- scandium telluride (Sc$_3$Te$_4$) (space group C2/m, no. 12), (001) surface, 12.6 Å film: r2SCAN surface energy γ 0.97 J m⁻²
- intermetallic Ba$_2$Pt$_3$Zn$_6$(10-10) (space group P-62m, no. 189), 6.8 Å film: r2SCAN electronic DOS in a window of about ±0.2 eV centered on the Fermi energy 0.400 states/eV per atom
- Sn$_4$Fe$_4$Os$_3$RuZr$_4$ (space group P-43m, no. 215): r2SCAN ΔE$_{mix}$ vs. P-43m ZrRuFeSn and P-43m ZrOsFeSn -2.861 meV atom⁻¹
- intermetallic NbPd$_2$(110) (space group I4/mmm, no. 139), 7.1 Å film: HSE06 electronic DOS in a window of about ±0.2 eV centered on the Fermi energy 0.571 states/eV per atom
- tantalum niobium nickel silicide (Ta$_3$NbNi$_4$Si$_4$) (space group Pm, no. 6): r2SCAN bulk modulus 234 GPa
- hafnium tantalum selenide (Hf$_4$TaSe$_{10}$) (space group P-3m1, no. 164), neutral Hf-on-Se antisite defect (site 3 of 5), 45-atom cell, from the pure elements: r²SCAN+D3(BJ)-ATM (remark: doubtful: it includes the strain energy of another functional's geometry) ΔE$_f$ 4.44 eV
- intermetallic UGa$_3$ (space group Pm-3m, no. 221), neutral interstitial B, 32-atom cell: r2SCAN electronic DOS in a window of about ±0.4 eV centered on the Fermi energy 0.496 states/eV per atom, net spin magnetic moment per cell 0.001 μB, maximum atom-resolved spin moment 2.342 μB
- tantalum niobium vanadium nitride (TaNb$_3$VN$_5$) (space group Amm2, no. 38), neutral Nb vacancy (site 3 of 3), 50-atom cell: PBEsol electronic DOS in a window of about ±0.4 eV centered on the Fermi energy 0.224 states/eV per atom
- intermetallic Ba$_2$Sr$_3$Pd (space group Immm, no. 71): PBEsol (remark: without LO-TO splitting) highest phonon wavenumber at q = 0 (without LO–TO splitting) 141 cm^-1
- tantalum niobium aluminum fluoride (TaNbAl$_2$F$_{10}$) (space group C2/m, no. 12): LDA (remark: doubtful: it includes the strain energy of another functional's geometry) heat of formation -2.79 eV atom⁻¹
- CsMgBr3 (space group P63/mmc), (10-10) surface, 19.6 Å film: PBEsol+D3(BJ) surface energy γ 0.28 J m⁻²
- InAlTe3 (space group P21/c), (010) surface, 4.1 Å film: r2SCAN theoretical lowest direct bandgap 2.048 eV